crystal	case	method	remark	core-level Hf 4f7/2 binding energy (from the vacuum level of the adsorbate-free surface, calibrated to one measured line) [eV]
bare monoclinic HfO2(-111)	surface Hf atom (bonded to 6 O, and to F of the adsorbate; 1.1 Å below the adsorbate-free surface's top heavy atom) beside intact adsorbed CHF3, coverage 0.76 per nm²	PBEsol ΔSCF on r2SCAN+rVV10 geometries	its lab check passed, but had no case like this; its calibration, in a metal, may not carry over; less sure for a transition metal in a compound	21.53
SH/H-terminated Ge(100)-(2×1) (one of each per dimer, all SH on the same side of the dimer row)	Hf atom (in Cl3Hf; bonded to 3 Cl, and to 2 S of the surface) of the adsorbed product of the step S-H* + HfCl4 → S-HfCl3* + HCl, coverage 0.78 per nm²	PBEsol ΔSCF on r2SCAN+rVV10 geometries	its lab check passed, but had no case like this; its calibration, in a metal, may not carry over; the product may have lower forms; less sure, as electrons probably drifted into a level that the hole pulls down; less sure for a transition metal in a compound	21.33